Calculated properties

1. H* on Ru(0001) with 7.5 pre-adsorbed H* per nm², simulation cell of 1.59 nm² in the surface plane: rev-vdW-DF2 (remark: this method missed its lab check on clean surfaces; the clean surface's cell may differ in width) change in adsorption energy from the clean surface (positive if weaker) 0.06 eV
2. O* on Mo(110) with 9.1 pre-adsorbed O* per nm², simulation cell of 1.75 nm² in the surface plane: optB88-vdW//rev-vdW-DF2 (remark: the same calculation in rev-vdW-DF2 missed its lab check on clean surfaces; the clean surface's cell may differ in width) change in adsorption energy from the clean surface (positive if weaker) 0.54 eV
3. H_ad on Cp/Rh(111) with a Cp surface density of 1.3 nm⁻², simulation cell of 1.57 nm² in the surface plane: RPBE//rev-vdW-DF2 (remark: the same calculation in rev-vdW-DF2 missed its lab check on clean surfaces; the clean surface's cell may differ in width) change in adsorption energy from the clean surface (positive if weaker) 0.00 eV